DFT results

CuTaO₃ (space group #167), (112̄0) surface, 5.2-Å-thick slab
functional: PBEsol
specific surface energy: 0.92 J m⁻²

LaSbO₄ (space group #60), (010) surface, 6.5-Å-thick slab
functional: PBE
remark: doubtful: it includes the strain energy of another functional's geometry
specific surface energy: 0.90 J m⁻²

LiF (space group #225), (001) surface, 13.7-Å-thick slab
functional: LDA
specific surface energy: 0.49 J m⁻²
experiment: LiF (Fm-3m): surface energy = 0.34 J/m² (experimental)

Sr₂HfZrO₆ (space group #87), (100) surface, 11.5-Å-thick slab
functional: PBEsol
specific surface energy: 1.25 J m⁻²

PtIrGeSi (space group #31), (100) surface, 5.4-Å-thick slab
functional: PBE
remark: doubtful: it includes the strain energy of another functional's geometry
specific surface energy: 1.67 J m⁻²

ScAu₂ (space group #139), (001) surface, 13.2-Å-thick slab
functional: r2SCAN
remark: doubtful: it includes the strain energy of another functional's geometry
specific surface energy: 1.62 J m⁻²

quartz-type GeO₂, (0001) surface, 5.8-Å-thick slab
functional: PET-MAD-S 1.6 (machine-learned potential)
specific surface energy: 1.86 J m⁻²

VNbO₄ (space group #119), (100) surface, 7.8-Å-thick slab
functional: PET-OMat-S (machine-learned potential)
specific surface energy: 0.65 J m⁻²

BaAg₂S₂ (space group #164), (112̄0) surface, 8.8-Å-thick slab
functional: PBEsol
remark: doubtful: it includes the strain energy of another functional's geometry
specific surface energy: 0.46 J m⁻²

NiAs-type PtSn, (101̄0) surface, 14.3-Å-thick slab
functional: WC
remark: doubtful: it includes the strain energy of another functional's geometry
specific surface energy: 1.14 J m⁻²

AlInO₃ (space group #161), (112̄0) surface, 7.8-Å-thick slab
functional: PBE
specific surface energy: 1.16 J m⁻²

NaNO2 (space group Imm2), (010) surface, 10.8 Å film
functional: r2SCAN
specific surface energy: 0.44 J m⁻²

MnFeNi (space group #156), (112̄0) surface, 3.6-Å-thick slab
functional: PBEsol
remark: doubtful
specific surface energy: 3.26 J m⁻²

CdHgSeTe (space group #160), (112̄0) surface, 6.7-Å-thick slab
functional: MS2
remark: doubtful: it includes the strain energy of another functional's geometry
specific surface energy: 0.23 J m⁻²

Zr₂Ni₂In (space group #127), (100) surface, 10.7-Å-thick slab
functional: PBEsol
specific surface energy: 2.13 J m⁻²

Hg₅S₃Se₂ (space group #160), (112̄0) surface, 8.5-Å-thick slab
functional: PBEsol
specific surface energy: 0.18 J m⁻²

TiVO₄ (space group #65), (100) surface, 6.4-Å-thick slab
functional: PET-OMat-S (machine-learned potential)
specific surface energy: 0.24 J m⁻²

anticotunnite Na₂S, (001) surface, 4.2-Å-thick slab
functional: PBE
remark: doubtful: it includes the strain energy of another functional's geometry
specific surface energy: 0.30 J m⁻²

Sm (space group P63/mmc), (0001) surface, 6.1 Å film
functional: PBE
specific surface energy: 0.56 J m⁻²

alpha-ZrSi (space group Pnma), (100) surface, 10.4 Å film
functional: PBEsol
specific surface energy: 2.58 J m⁻²

monoclinic HfO2 (space group P21/c), (001) surface, 7.8 Å film
functional: TPSS
remark: doubtful: it includes the strain energy of another functional's geometry
specific surface energy: 1.52 J m⁻²

ScB₂N₃ (space group #12), (100) surface, 5.3-Å-thick slab
functional: PBE
specific surface energy: 0.16 J m⁻²

Ta (space group #229), (001) surface, 10.0-Å-thick slab
functional: PBEsol
remark: doubtful: it includes the strain energy of another functional's geometry
specific surface energy: 2.74 J m⁻²
experiment: Ta (Im-3m): mean surface energy = 2.5 J/m² (solid-vapor, at the melting point)

Li₃Al₂GaO₆ (space group #12), (010) surface, 12.8-Å-thick slab
functional: PBE
remark: doubtful: it includes the strain energy of another functional's geometry
specific surface energy: 1.90 J m⁻²

NaMnP (space group P4/nmm), (100) surface, 9.4 Å film
functional: PBE
specific surface energy: 0.94 J m⁻²

TiMo₂ (space group #69), (010) surface, 4.6-Å-thick slab
functional: EAM (force field)
specific surface energy: 1.90 J m⁻²

WMoC (space group #160), (112̄0) surface, 6.0-Å-thick slab
functional: PET-OMat-S (machine-learned potential)
specific surface energy: 2.98 J m⁻²

rock-salt ScS, (110) surface, 7.3-Å-thick slab
functional: BLYP
specific surface energy: 0.81 J m⁻²

GaAlS₃ (space group #12), (100) surface, 15.1-Å-thick slab
functional: r2SCAN
remark: doubtful: it includes the strain energy of another functional's geometry
specific surface energy: 0.13 J m⁻²

AlBNAs (space group R3m), (11-20) surface, 8.1 Å film
functional: LDA
remark: doubtful: it includes the strain energy of another functional's geometry
specific surface energy: 1.45 J m⁻²

Sr2ZrTiO6 (space group I4/m), (100) surface, 11.4 Å film
functional: PBEsol
remark: doubtful: it includes the strain energy of another functional's geometry
specific surface energy: 1.21 J m⁻²

Y2CH2 (space group P-3m1), (11-20) surface, 3.6 Å film
functional: revPBE
remark: doubtful: it includes the strain energy of another functional's geometry
specific surface energy: 1.17 J m⁻²